crystal & case & functional & remark & result \\
\hline
perovskite BaTiO3 with 3 La for Ba and 3 Al for Ti in 8 formula units & one quasi-random cell, stress-free, space group Cm, pseudocubic axes a ≤ b ≤ c & LDA & not checked against measurements & a 3.864 Å; lattice constant b 3.878 Å; unit-cell dimension c 3.878 Å; volume per formula unit 58.11 Å3; mean metal–anion–metal bridging angle between octahedra 175.7 ° \\
defective CaTiO3 in the perovskite structure with 1 O vacancy and 1 Ti-site Zn per 8 f.u. & most stable configuration found, fully relaxed, P1 symmetry, pseudocubic a ≤ b ≤ c & LDA & not checked against measurements & a 3.762 Å; lattice constant b 3.779 Å; unit-cell dimension c 3.780 Å; volume per formula unit 53.72 Å3; mean metal–anion–metal bridging angle between octahedra 152.7 °; maximum angular distortion of the unit cell from 90° 1.4 ° \\
zinc blende AlN with Ti on 2.08% of the cation sites and C on 2.08% of the anion sites & stress-free, one quasi-random Al47TiCN47 cell & r2SCAN & not checked against measurements & lattice constant a 4.379 Å \\
polar orthorhombic (Pca21) Hf0.75Zr0.25O2 with Ga on 12.5% of the cation sites and compensating vacancies on 3.12% of the O sites & no applied stress, one SQS realization with cell contents Hf21Zr7Ga4O62 & r2SCAN & not checked against measurements & lattice constant a 5.264 Å; b 5.019 Å; cell length c 5.066 Å \\
B1 MgO with 4 substitutional Cd on the Mg sublattice per 16-formula-unit supercell & stress-free P1 structure, one SQS configuration, axes of the pseudocubic cell with a ≤ b ≤ c & LDA & not checked against measurements & a 4.307 Å; lattice constant b 4.307 Å; unit-cell dimension c 4.315 Å; volume per formula unit 20.01 Å3; maximum angular distortion of the unit cell from 90° 0.4 ° \\
zinc blende ZnS with Cd on 25% of the cation sites & stress-free, one quasi-random Zn36Cd12S48 cell & LDA & not checked against measurements & lattice constant a 5.409 Å \\
GaN in the flat-layer P6_3/mmc-type hexagonal structure (planarity imposed), with Mg on 16.7% and Zr on 16.7% of cation sites & on a wurtzite-phase (0001) template at -2% epitaxial strain, single quasirandom Ga32Mg8Zr8N48 supercell & PBEsol & not checked against measurements & lattice constant a 3.224 Å; cell length c 5.120 Å \\
rs-GaN with 25 cation% Mg and 25 cation% Sn & no applied stress, one SQS realization with cell contents Ga24Mg12Sn12N48 & r2SCAN+rVV10 & not checked against measurements & lattice constant a 4.346 Å \\
rs-GaN with 4.17 cation% Be and 4.17 cation% Si & no applied stress, one SQS realization with cell contents Ga44Be2Si2N48 & r2SCAN+rVV10 & not checked against measurements & lattice constant a 4.195 Å \\
anatase TiO2/SiO2 (100) superlattice & 3 and 1 cation planes in turn, stress-free, space group Pmma, the ideal anatase cell's axes & r2SCAN+rVV10 & not checked against measurements & a 3.692 Å; lattice constant b 3.723 Å; unit-cell dimension c 9.267 Å; volume per formula unit 31.85 Å3 \\
defective BaZrO3 in the perovskite structure with 1 Ba vacancy and 1 Zr-site W per 8 f.u. & stress-free R3m structure, most stable ordering found, pseudocubic frame with a ≤ b ≤ c & PBEsol & not checked against measurements & a 4.149 Å; lattice constant b 4.149 Å; unit-cell dimension c 4.149 Å; volume per formula unit 71.40 Å3; mean metal–anion–metal bridging angle between octahedra 173.5 °; maximum angular distortion of the unit cell from 90° 0.1 ° \\
Zn0.67Mg0.33O:Sr (4.17 cat%), layered hexagonal structure with the layers fixed flat & no applied stress, one SQS realization with cell contents Zn30Mg16Sr2O48 & PBEsol & not checked against measurements & lattice constant a 3.473 Å; cell length c 4.411 Å \\
held-flat layered hexagonal AlN with P on the anion site at 4.17% occupancy & relaxed lattice, Al48P2N46 simulation cell & r2SCAN+rVV10 & not checked against measurements & lattice constant a 3.312 Å; cell length c 4.237 Å \\
polar orthorhombic (Pca21) Hf0.25Zr0.75O2 with Mg on 6.25% of the cation sites and compensating vacancies on 3.12% of the O sites & no applied stress, one SQS realization with cell contents Zr23Hf7Mg2O62 & r2SCAN+rVV10 & not checked against measurements & lattice constant a 5.228 Å; b 5.056 Å; cell length c 5.089 Å \\
rock salt AlN with As on 2.08% of the anion sites & relaxed lattice, Al48N47As simulation cell & r2SCAN+rVV10 & not checked against measurements & lattice constant a 4.067 Å \\
GaN in the flat-layer P6_3/mmc-type hexagonal structure (planarity imposed), with Mg on 16.7% and Ti on 16.7% of cation sites & on a wurtzite-phase (0001) template at 0% epitaxial strain, single quasirandom Ga32Mg8Ti8N48 supercell & LDA & not checked against measurements & lattice constant a 3.203 Å; cell length c 4.748 Å \\
rock salt AlN with Si on 2.08% of the cation sites and C on 2.08% of the anion sites & stress-free, one quasi-random Al47SiCN47 cell & LDA & not checked against measurements & lattice constant a 4.012 Å \\
AlN in the flat-layer P6_3/mmc-type hexagonal structure (planarity imposed), with Mg on 16.7% and Hf on 16.7% of cation sites & on a wurtzite-phase (0001) template at +3% epitaxial strain, single quasirandom Al32Mg8Hf8N48 supercell & PBEsol & not checked against measurements & lattice constant a 3.341 Å; cell length c 4.367 Å \\